Computed values

Calculations on a Ga atom (with a share of the trapped electrons; neighbours O at 1.88, 1.88 and 2.07 Å; nearest metal In at 2.72 Å; 1.45 Å from the defect) at an O vacancy (charge 0; the missing O was bonded to 2 In and 1 Ga; nearest metals Ga at 1.5 Å, In at 2.4 Å, In at 2.5 Å, Zn at 2.9 Å and Ga at 2.9 Å) in amorphous In-Ga-Zn-O (In:Ga:Zn = 2:3:1) with HSE06 ΔSCF on r2SCAN geometries (remark: not checked against measurements; a learned potential made the glass) yield a core-level Ga 2p binding-energy shift (relative to its element's mean in the defect-free film) of -0.66 eV.
Calculations on the reaction NH3* + F* → NH2* + HF* on Rh(111) precovered with 11.9 F per nm² (1.01 nm² cell) with rev-vdW-DF2 (remark: not checked against measurements; an adsorbed state may be short-lived; the layer rearranges into a higher form than its reference, and a lower one may exist) yield a reaction energy (each species adsorbed separately) of -0.13 eV.
Calculations on the surface reaction cyclo[CCCH2CHCCCHCH](a) → CCH2CHCCCHCHC(a) on the Ir(100) facet with r2SCAN+rVV10//rev-vdW-DF2 (remark: the same calculation in rev-vdW-DF2 missed its lab check) yield an activation barrier from the adsorbed reactant of 1.35 eV.
Calculations on one N2 molecule in As2Se3 in the amorphous state (at the bottleneck of one simulation cell, centered 2.17 Å from the nearest atom of the unperturbed glass, shortest guest–host contact N···As 2.96 Å) with rev-vdW-DF2 on r2SCAN+rVV10 geometries (remark: not checked against measurements; a learned potential made the glass; one of the path's saddles is unconfirmed, so the barrier may be too low; a lower path may be missing; the top is approximate, as no saddle converged) yield a barrier to permeation (highest point of the easiest path through the glass, relative to the free gas) of 0.91 eV and a barrier to diffusion (highest point of the easiest path through the glass, relative to the lowest site) of 0.94 eV.
With r2SCAN with HSE06 band edges, we obtain for a K interstitial defect in luzonite-type Ga3AlAs4 (atomically ordered alloy, growth limit most favourable to defect formation, potassium chemical potential of -0.83 eV measured from the element) (remark: a lower state may be missing; not checked against measurements) a formation energy with Fermi level at valence band top (charge +1) of 2.54 eV and a formation energy with Fermi level in mid gap of 3.37 eV.
With ωB97X-D3(BJ), we obtain for the gas-phase reaction Mo(CO)5 + Si(OH)(NH2)3 → MoH(OSi(NH2)3)(CO)5 (second reactant: a molecular model of a silanol on nitride; surface modeled: silicon nitride) (remark: the path may end in a higher isomer of the product) a zero-point contribution to the reaction enthalpy of -6.7 kJ/mol.
Calculations on an In atom (neighbours O at 2.08, 2.17, 2.18, 2.24 and 2.26 Å; H at 1.96 Å; nearest metal In at 3.16 Å; 1.96 Å from the defect) at an O vacancy holding two H (charge +2; as one H on metal and a hydroxyl; the missing O was bonded to 4 In; nearest metals In at 2.1 Å, In at 2.3 Å, In at 2.3 Å, In at 2.6 Å and Ga at 3.5 Å) in amorphous In-Ga-Zn-O (In:Ga:Zn = 3:1:2) with DFT (r2SCAN) (remark: not checked against measurements; a learned potential made the glass; without the cell's charged background, about 0.2 eV higher per unit of positive charge; with the core hole its sign may differ) yield an initial-state In 1s binding-energy shift (relative to its element's mean in the defect-free film) of 0.04 eV and an initial-state In 1s binding-energy shift (relative to the same atom without the defect) of -0.06 eV.
Calculations on a Cl atom (bonded to Al of the surface; one of 2 alike) of reacted WOCl4 (split into Cl2OW (on Al and O) and 2 × Cl (on Al)) on bare α-Al2O3(0001) (coverage 0.73 per nm²) with r2SCAN ΔSCF on r2SCAN+rVV10 geometries (remark: not checked against measurements; other products may be lower) yield a core-level Cl 2p3/2 binding-energy shift (relative to Cl bonded to W in gaseous WOCl4) of -3.03 eV, an initial-state part of the Cl 2p3/2 shift (relative to Cl bonded to W in gaseous WOCl4) of -2.90 eV and a final-state (screening) part of the Cl 2p3/2 shift (relative to Cl bonded to W in gaseous WOCl4) of -0.13 eV.
With r2SCAN+rVV10, we obtain for the antipolar Pbca phase of Hf0.25Zr0.75O2 with Al substituted on 12.5% of the cation sites and 3.12% of the O sites vacant for charge compensation (unstressed, disorder represented by a single Zr21Hf7Al4O62 quasirandom cell) an effective coordination number of Al of 5.1, a mean bond length of Al of 1.900 Å, an effective coordination number of Zr of 6.6, a mean bond length of Zr of 2.146 Å, an effective coordination number of Hf of 6.6 and a mean bond length of Hf of 2.113 Å.
With LAK with a full core hole on r2SCAN geometries, we obtain for an O atom (neighbours Ga at 1.90 Å (which has 4 O), Zn at 1.93 Å (3 O), Zn at 2.14 Å (4 O), In at 2.19 Å (5 O)) in InGaZnO4 in the amorphous state (undefected host, quenched structure no. 1, broadening width 1 eV, energies corrected to reproduce the experimental peak in ZnO) (remark: not checked against measurements; a learned potential made the glass) a peak cross-section of the O K-edge absorption (1st of 3 peaks) of 1.61 Mb, a peak cross-section of the O K-edge absorption (2nd of 3 peaks) of 0.49 Mb and a peak cross-section of the O K-edge absorption (3rd of 3 peaks) of 0.48 Mb.
With RPBE-D3//r2SCAN+rVV10, we obtain for SF6 adsorbate on a clean In0.5Ga0.5As(110) substrate (coverage 0.69 per nm², reacted: split into SF3 (unbound), F (on In), F (on As) and F (on Ga), 3 S-F bonds opened) (remark: the same calculation in r2SCAN+rVV10 missed its lab check; the alloy is an ordered stand-in; other products may be lower) a reactive adsorption energy from the gas (negative if exothermic) of -2.66 eV.
Calculations on the second transition state in the aqueous oxidation of the Si-Si bond of SiH(NH2)2-SiH3 (a cluster model of silicon-rich nitride) by H2O2 (3 further explicit waters, etchant at 1 mol/L, multistep oxidation; at this point: Si-O forms, Si-Si breaks, O-O breaks and H transfer) with ωB97M-V/SMD//B3LYP-D4 yield a Si-Si Wiberg bond order (bond to the leaving group) of 0.68, an intrinsic atomic orbital charge on the central Si of 1.25 e and an intrinsic atomic orbital charge on the leaving Si of 0.29 e.
With PBEsol on r2SCAN geometries, we obtain for Ta diffusing by the vacancy mechanism in zirconium silicide (ZrSi2) (Cmcm) (on Zr's site, paired with a Zr vacancy, axes c < a < b, rich limits from the pure elements or spontaneous vacancy formation, competing phases ignored) (remark: the same calculation in r2SCAN missed its lab check; diffusion in real samples may be far faster) an activation energy of diffusion with equilibrium vacancies (Zr-rich) of 8.84 eV and an activation energy of diffusion with equilibrium vacancies (Si-rich) of 6.56 eV.
Calculations on the reaction Si-O + H2S → Si-SH + H-O of one molecule with one Si-O bond in borophosphosilicate glass with three B and two P to 14 Si (modelled as Si28B6P4O75) (at one 1.62 Å bond picked for a low transition state, with the attacked Si bonded to 4 O, and the leaving O to 2 Si at an angle of 144° to the bond) with transition-state theory on r2SCAN+rVV10 (remark: not checked against measurements; the glass is a bond-switching model; may be several orders of magnitude too high; no tunnelling or back reaction) yield a log10 of the rate constant in s⁻¹ (once the molecule is beside the bond, 25 °C) of -11.5 and a log10 of the rate per bond in s⁻¹ (in equilibrium with the gas at 1 bar, 25 °C) of -14.2.
With RPBE//rev-vdW-DF2, we obtain for the reaction Ni(Me-amd)2* → Ni(CH3NC(CH3)NCH2)(Me-amd)* + H* on Ni/Si-terminated NiSi(111) precovered with 2.6 Si per nm² (1.54 nm² cell, Me-amd: N,N'-dimethylacetamidinate) (remark: the saddle has no imaginary mode on a rigid slab; DFT didn't follow the whole path; it binds differently on the clean surface) an energy of the transition state less that on the clean surface, both relative to the gas of 1.88 eV.
Calculations on Ru(acac)(CO) adsorbed on Al/Ru-terminated RuAl(110) (acac: acetylacetonate) with optB88-vdW//rev-vdW-DF2 (remark: the same calculation in rev-vdW-DF2 missed its lab check) yield a formation energy (against Ru(s), CH4(g), H2O(g) and H2(g)) of 5.27 eV.
Calculations on one Ir interstitial in phosphorus-doped silica glass with one P per eight Si (net charge 0, mean of per-cell minimum-energy sites) with r2SCAN+rVV10 on r2SCAN geometries (remark: not checked against measurements; the glass is a bond-switching model) yield a solution energy (against bulk Ir) of 4.14 eV and a solution energy (against a free Ir atom) of -3.44 eV.
Calculations on the Y-Al pair (Y_Hf–Al_Hf) in hafnium zirconium oxide (HfZrO4) (Pc) (polar orthorhombic phase, Hf and Zr in alternate (001) planes, charge -2, atom: O with 1 Al at 2.00 Å, 2 Zr at 2.08 to 2.22 Å and 1 Y at 2.45 Å, 2.0 Å from the defect) with r2SCAN ΔSCF (remark: such values missed their lab check) yield a core-level O 1s binding-energy shift (relative to the same site in the perfect crystal) of -0.70 eV, a core-level O 1s binding-energy shift (relative to the mean over O's sites in the perfect crystal) of -0.47 eV, an initial-state part of the O 1s shift (relative to the same site in the perfect crystal) of -0.73 eV and a final-state (screening) part of the O 1s shift (relative to the same site in the perfect crystal) of 0.03 eV.
Calculations on the recoil ejection of Si from the surface of oxygen-modified β-Si3N4(10-10) (formerly bare, 2 N substituted by 3 O, 3.0 per nm²) (θ = 0° kick along the outward normal to Si, 22.08 eV, anchored by 1 Si-N and 3 Si-O bonds, 1.04 Å below the highest atom, 1.32 nm² cell, 0 K, single trajectory) with r2SCAN molecular dynamics yield a magnetic moment within the Si's atomic spheres (at 42.68 fs) of 0.30 μB, a magnetic moment within the Si's atomic spheres (at 54.22 fs) of 0.36 μB, a magnetic moment within the Si's atomic spheres (at 67.65 fs) of 0.44 μB and a magnetic moment within the Si's atomic spheres (at 82.33 fs) of 0.50 μB.
Calculations on a Ga dopant on a P site in zinc-blende InP (F-43m) (charge -1, spin 1/2, about C1 symmetry, nucleus: In with 1 Ga at 2.55 Å and 3 P at 2.57 to 2.62 Å, 2.55 Å from the atom with the most spin) with r2SCAN on HSE06 geometries yield a net spin on the atom (in its Voronoi cell) of 0.045 electrons.
Calculations on a surface Ta atom (bonded to H and 3 N; level with the adsorbate-free surface's top heavy atom; one of 3 alike) beside reacted iPrOH (split into C3H7O (on Ta) and H (on Ta)) on bare θ-TaN(0001), ending in Ta (adsorbed at an areal density of 1.12/nm²) with r2SCAN+rVV10 (remark: the surface is metastable, as it has a lower form; other products may be lower) yield a bond length Ta-H of 1.99 Å, a shortest bond length Ta-N of 2.22 Å and a longest bond length Ta-N of 2.25 Å.
With DFT (r2SCAN), we obtain for an In atom (bonded to 6 O at 2.07 to 2.53 Å) in amorphous In-Ga-Zn-O (In:Ga:Zn = 10:1:1) (melt-quench model no. 7, without defects) (remark: such values missed their lab check, which had only other elements; a learned potential made the glass; the sign means little, as η is near 1) a quadrupole coupling C_Q of ¹¹⁵In of -298 MHz and a field-gradient asymmetry η of 0.90.
Calculations on the recoil ejection of AlO from the surface of O/Al(110) at a coverage of 2.2 atoms/nm² (single trajectory, E_recoil = 8.59 eV, whole-group kick of AlO (shared ligands counted) outward along the normal, 6 Al-Al + 1 Al-O + 2 O-Al anchoring bonds, Al depth 1.29 Å below the highest atom, 0.90 nm² cell at 0 K, departing fragment = kicked atoms + attached ligands − anything broken off) with r2SCAN molecular dynamics yield a force pulling the departing fragment back (at 8.66 fs) of 4.47 eV/Å, a force pulling the departing fragment back (at 17.92 fs) of 2.40 eV/Å, a force pulling the departing fragment back (at 29.14 fs) of 1.31 eV/Å, a force pulling the departing fragment back (at 40.02 fs) of 2.24 eV/Å, a force pulling the departing fragment back (at 53.2 fs) of 2.69 eV/Å and a force pulling the departing fragment back (at 69.17 fs) of 2.10 eV/Å.
With rev-vdW-DF2//r2SCAN+rVV10, we obtain for the etch step CF4(g) → CF3 (on 3 Ni) + F (on 2 Ni) (CF4 breaking its C-F bond) on clean (100) surface of nickel (0.96 nm² surface cell) (remark: not checked against measurements) an activation barrier (from the adsorbed state) of 1.47 eV, a transition-state energy (relative to the separated reactants) of 1.34 eV, a reverse barrier of 1.90 eV and an overall barrier (largest rise from any state to a later one) of 1.47 eV.